Calculated properties

According to r2SCAN0, beryllium carbonate (Ama2) has a heat of formation of -2.08 eV atom⁻¹. When BeCO3 (phase not stated) is measured, the formation enthalpy is -245 kcal/mol (298.15 K). According to r²SCAN, UCoGa5 (P4/mmm) (without spin polarization) has a crystal density of 9.16 g/cm³, a cohesion energy of 3.79 eV atom⁻¹ and a density of states at the Fermi energy of 0.386 per eV per atom. Measurements on UCoGa5 (HoGa5Co type, P4/mmm) find a density of 8.88 g/cm³ (single crystal, X-ray density, X-ray diffraction). According to r2SCAN+U+rVV10, CsVF3 (P63/mmc) has a heat of formation of -3.03 eV atom⁻¹. According to r²SCAN, EuBe3Al2O7 (Cm) (remark: the magnetic order is undecided) has a net magnetic moment μ of 0.54 μB/atom. At the HSE level, boron nitride (P63mc) shows a calculated band gap Eg of 6.91 eV. In the lab, BN (hexagonal, P63/mmc) shows a band gap of 5.95 eV. According to r²SCAN, ScCoH3 (Cmcm) has a maximum on-site magnetic moment of 0.64 Bohr magnetons, a magnetisation μ0M of 0.00 T and an energy of the lowest non-ferromagnetic order relative to the ferromagnetic state of -50 meV per magnetic atom. According to PBE linear response, mean field, half-Heusler MnPdSb (F-43m) (transition: Curie) has a TC^MFA (linear response) of 937 K. According to GGA-PBE, CrRhF6 (R-3) has a maximum on-site magnetic moment of 2.33 Bohr magnetons, a magnetisation μ0M of 0.35 T and an energy of the lowest non-ferromagnetic order relative to the ferromagnetic state of 2 meV per magnetic atom. At the r²SCAN level, MnNiP (F-43m) shows a crystal density of 5.96 g/cm³, an energy relative to competing phases of 157 meV/atom, a cohesion energy of 4.24 eV atom⁻¹ and a density of states at the Fermi energy of 0.26 per eV per atom. At the r2SCAN+D4 level, CH2Cl2·H2O (P21) shows a crystal density of 1.52 g/cm³ and an energy relative to competing phases of 171 meV/atom. At the r2SCAN+rVV10 level, SrBiO2Cl (P21/m) shows a heat of formation of -2.28 eV atom⁻¹. At the r2SCAN+U level, NiMo2O7 (P63/mmc) (remark: the magnetic order is undecided) shows a maximum on-site magnetic moment of 1.72 Bohr magnetons, a magnetisation μ0M of 0.11 T and an energy of the lowest non-ferromagnetic order relative to the ferromagnetic state of 0.0 meV per magnetic atom. At the HSE level, P2NH3S2 (P1) shows a calculated band gap Eg of 3.32 eV. According to r2SCAN+rVV10, MnAs2O6 (P-31m) has a heat of formation of -1.59 eV atom⁻¹. According to r²SCAN, Li4CoCl6F (F-43m) has a crystal density of 2.17 g/cm³, an energy relative to competing phases of 71 meV/atom and a cohesion energy of 3.43 eV atom⁻¹. At the r²SCAN level, Hg2In4Bi3 (R-3m) shows a calculated band gap Eg of 0.00 eV. At the r²SCAN level, Li5Sn (P6/mmm) shows a crystal density of 2.33 g/cm³, an energy relative to competing phases of 29 meV/atom, a cohesion energy of 2.17 eV atom⁻¹ and a density of states at the Fermi energy of 0.42 per eV per atom. At the r2SCAN+rVV10 level, sphalerite-type cadmium telluride shows a crystal density of 5.75 g/cm³, an energy relative to competing phases of -287 meV/atom and a cohesion energy of 2.43 eV atom⁻¹. Experiment gives CdTe (F-43m) a density of 5.86 g/cm³ (cubic) and a cohesive energy of 2.2 eV per atom. At the GGA-PBEsol level, Co3ZnH (Pm-3m) shows an average volume per atom of 9.2 A^3/atom. According to r2SCAN+rVV10, calcium ferrate(IV) (Pnma) has a crystal density of 4.58 g/cm³, an energy relative to competing phases of -40 meV/atom, a cohesion energy of 5.48 eV atom⁻¹ and a density of states at the Fermi energy of 0.18 per eV per atom. At the r²SCAN level, MgRhIn (Pmmm) shows an average volume per atom of 20.2 A^3/atom. According to r²SCAN, ZrOsSi (Pnma) has an average volume per atom of 16.2 A^3/atom. According to r2SCAN+rVV10, LiFe2RuO6 (R3) has a crystal density of 5.26 g/cm³, an energy relative to competing phases of 19 meV/atom and a cohesion energy of 5.13 eV atom⁻¹. At the HSE level, Cs3Al2H5 (Amm2) shows an average volume per atom of 27.2 A^3/atom. According to r2SCAN+D4, CP2O3NF3 (P1) has a net magnetic moment μ of 0.00 μB/atom. At the r2SCAN+rVV10 level, Cs2MnPdF6 (Fm-3m) shows a crystal density of 5.62 g/cm³, an energy relative to competing phases of 129 meV/atom and a cohesion energy of 4.11 eV atom⁻¹. At the r2SCAN+rVV10 level, La5NiSe4 (R-3m) shows a net magnetic moment μ of 0.09 μB/atom. According to r2SCAN linear response, mean field, BaMnZnAs2 (I-4m2) has a mean-field Néel temperature T_N from linear-response theory of 573 K. At the r2SCAN+rVV10 level, RbAuBr3Cl (C2) shows an average volume per atom of 31.2 A^3/atom. At the an optimally tuned hybrid (PBE-based, with a spin-orbit correction) level, Sc2Sb3Te3Br9 (P31m) shows an excess of the minimum direct energy gap over Eg as predicted by the optimally tuned hybrid of 0.28 eV. At the r2SCAN+rVV10 level, Rb2PdBr3F (Amm2) shows a net magnetic moment μ of 0.00 μB/atom. At the r²SCAN level, TlLaF6 (P21/m) shows a heat of formation of -3.24 eV atom⁻¹.